polar orthorhombic (Pca21) Hf₀.₅Zr₀.₅O₂ with Mg on 3.12% of the cation sites and compensating vacancies on 1.56% of the O sites, polar-phase (111) in-plane lattice, ε∥ = +2%, this phase in its lowest-energy epitaxial orientation, single quasirandom Zr₁₆Hf₁₅MgO₆₃ supercell / r2SCAN+rVV10 (remark: not checked against measurements) / smallest of the three pseudocubic lattice parameters 5.084 Å / intermediate axis length of the pseudocubic unit cell 5.102 Å / largest of the three pseudocubic cell lengths 5.290 Å
Zr:HfO₂ (monoclinic P21/c, 75% cation substitution, adjacent cation planes ⊥ polar-phase a axis filled in sequence), variable-cell relaxation to zero stress, Zr₂₄Hf₈O₆₄ supercell / r2SCAN+rVV10 / smallest of the three pseudocubic lattice parameters 5.118 Å / intermediate axis length of the pseudocubic unit cell 5.220 Å / largest of the three pseudocubic cell lengths 5.281 Å
lutetium and niobium co-doped HfO₂, antipolar orthorhombic phase (Pbca), at 3.12% and 3.12% of cation sites, respectively, cell and ions relaxed to zero stress, single Hf₃₀LuNbO₆₄ SQS cell / r2SCAN+rVV10 (remark: not checked against measurements) / smallest of the three pseudocubic lattice parameters 4.993 Å / intermediate axis length of the pseudocubic unit cell 5.050 Å / largest of the three pseudocubic cell lengths 5.221 Å
monoclinic ZrO₂ (P21/c), polar-phase (011) in-plane lattice, ε∥ = +1%, this phase in its lowest-energy epitaxial orientation / r2SCAN+rVV10 (remark: not checked against measurements) / smallest of the three pseudocubic lattice parameters 5.005 Å / intermediate axis length of the pseudocubic unit cell 5.262 Å / largest of the three pseudocubic cell lengths 5.323 Å